Computed values

LAK on r2SCAN geometries predicts that an H atom (neighbours Ga at 1.60 Å (which has 3 O), Zn at 1.77 Å (3 O); nearest O at 2.76 and 2.77 Å) at an O vacancy holding one H (charge -1; as H on metal; the missing O was bonded to 1 Ga and 3 Zn; nearest metals Ga at 1.7 Å, Zn at 1.8 Å, Zn at 2.1 Å, Ga at 3.7 Å and In at 3.7 Å) in amorphous InGaZnO4 of low density (4.75 g/cm³) (remark: such values missed their lab check, which had only other elements; a learned potential made the glass; it may ionize in a larger cell; metals trap two of the electrons, and in HSE06 such forms are almost never as stable as charge +1) has a ²H C_Q of 0.078 MHz and a η (EFG) of 0.30.